{"formula": "AuInGeSe2S2", "sg": "No. 5", "case": "-0.8% [100] uniaxial strain", "xc": "mTASK", "remark": "doubtful", "m_h* (harmonic average over directions) [m₀]": 1.549}